CdZn5S4Se2 (P3m1) was studied in PET-OMat-S (machine-learned potential) (remark: without LO-TO splitting), where its highest optical phonon frequency at Γ equals 323 cm⁻¹.
Within PBEsol, Ga3PAs2 (P3m1) (remark: without LO-TO splitting) is found to have a highest optical phonon frequency at Γ of 354 cm⁻¹.
Within PBEsol, Cd2Zn3S2Se3 (R3m) (-2% biaxial strain in the (11-20) plane) (remark: without LO-TO splitting) is found to have a highest optical phonon frequency at Γ of 332 cm⁻¹.
Within HSE06, SrMgCu (P4/nmm) (remark: without LO-TO splitting) is found to have a highest optical phonon frequency at Γ of 234 cm⁻¹.
Sc2Ga2AlN5 (R3m) was studied in r2SCAN (remark: without LO-TO splitting), where its highest optical phonon frequency at Γ equals 731 cm⁻¹.
Within PET-OMat-S (machine-learned potential), LiAu2SbS4 (I-4) (remark: without LO-TO splitting) is found to have a highest optical phonon frequency at Γ of 334 cm⁻¹.
TiReSn2S8 (C2/m) was studied in PET-MAD-S 1.6 (machine-learned potential) (remark: without LO-TO splitting), where its highest optical phonon frequency at Γ equals 386 cm⁻¹.
Nb4Rh4Ga2BiSb (I-4) was studied in MACE-MPA-0 (machine-learned potential) (remark: without LO-TO splitting), where its highest optical phonon frequency at Γ equals 223 cm⁻¹.
Within PBEsol, KGdPo2 (P63/mmc) (remark: without LO-TO splitting) is found to have a highest optical phonon frequency at Γ of 142 cm⁻¹.
FeCoAl2 (Fm-3m) (at a pressure of 5 GPa) was studied in PBEsol (remark: without LO-TO splitting), where its highest optical phonon frequency at Γ equals 385 cm⁻¹.
Hg3SSeTe (Imm2) was studied in LDA (remark: without LO-TO splitting), where its highest optical phonon frequency at Γ equals 231 cm⁻¹.
Al3GaC2O2 (Fmm2) ([010] axis strained uniaxially by -1.6%) was studied in PBEsol (remark: without LO-TO splitting), where its highest optical phonon frequency at Γ equals 803 cm⁻¹.
Within PBEsol, TiIrRhPt (Pmmm) ([100] axis strained uniaxially by -3%) (remark: without LO-TO splitting) is found to have a highest optical phonon frequency at Γ of 230 cm⁻¹.
Within HSE06, Mg2Zn2S3Te (P3m1) (remark: without LO-TO splitting) is found to have a highest optical phonon frequency at Γ of 400 cm⁻¹.
Ti2Ru3AgAl2 (I-4m2) was studied in PET-MAD-S 1.6 (machine-learned potential) (remark: without LO-TO splitting), where its highest optical phonon frequency at Γ equals 359 cm⁻¹.
YSc5AlN7 (R3m) ([1-100] axis strained uniaxially by -2%) was studied in PBEsol (remark: without LO-TO splitting), where its highest optical phonon frequency at Γ equals 672 cm⁻¹.
RhNi2AgAl4 (P4/mmm) was studied in PBEsol (remark: without LO-TO splitting), where its highest optical phonon frequency at Γ equals 341 cm⁻¹.
Ti2SiC (P4/mmm) was studied in r2SCAN (remark: without LO-TO splitting), where its highest optical phonon frequency at Γ equals 541 cm⁻¹.
Within r2SCAN, BiSbGeO5 (Cm) (+1.6% uniaxial strain along [001]) (remark: without LO-TO splitting) is found to have a highest optical phonon frequency at Γ of 896 cm⁻¹.
Ga3As3Te4Se2 (P-1) was studied in r2SCAN (remark: without LO-TO splitting), where its highest optical phonon frequency at Γ equals 166 cm⁻¹.
Within PBEsol, VRh (Cmmm) ([001] axis strained uniaxially by +1.6%) (remark: without LO-TO splitting) is found to have a highest optical phonon frequency at Γ of 312 cm⁻¹.
Within HISS, SrZnSi (P63/mmc) (on the lattice of BaZnSi) (remark: without LO-TO splitting) is found to have a highest optical phonon frequency at Γ of 262 cm⁻¹.
Within PET-OMat-S (machine-learned potential), Be3Hg2ZnS6 (P3m1) (under biaxial strain of -3.6% in the (0001) plane) (remark: without LO-TO splitting) is found to have a highest optical phonon frequency at Γ of 632 cm⁻¹.
LaZrPd2Sb2 (P-3m1) was studied in SevenNet-0 (machine-learned potential) (remark: without LO-TO splitting), where its highest optical phonon frequency at Γ equals 171 cm⁻¹.
Within r2SCAN, Ca2HgF6 (Immm) (-2.4% biaxial strain in the (001) plane) (remark: without LO-TO splitting) is found to have a highest optical phonon frequency at Γ of 395 cm⁻¹.
Ca2PtH4 (I4/mmm) was studied in PBEsol (remark: without LO-TO splitting), where its highest optical phonon frequency at Γ equals 2001 cm⁻¹.
Sc2Se3 (Pnma) (+4.5% biaxial strain parallel to (001), zero out-of-plane strain) was studied in SevenNet-0 (machine-learned potential) (remark: without LO-TO splitting), where its highest optical phonon frequency at Γ equals 233 cm⁻¹.
Nb4B2SnSb (P-6m2) was studied in SevenNet-l3i5 (machine-learned potential) (remark: without LO-TO splitting), where its highest optical phonon frequency at Γ equals 517 cm⁻¹.
InGa3P2As2 (P3m1) (at a pressure of 2 GPa) was studied in GFN1-xTB (tight binding) (remark: without LO-TO splitting), where its highest optical phonon frequency at Γ equals 369 cm⁻¹.
Within PET-OMAD-S (machine-learned potential), AlB4N5 (I-4) (remark: without LO-TO splitting) is found to have a highest optical phonon frequency at Γ of 1029 cm⁻¹.
Within r2SCAN, Be4CdS5 (I-4m2) (remark: without LO-TO splitting) is found to have a highest optical phonon frequency at Γ of 635 cm⁻¹.
Within PBEsol+D3, CdSb2 (P-3m1) (remark: without LO-TO splitting) is found to have a highest optical phonon frequency at Γ of 144 cm⁻¹.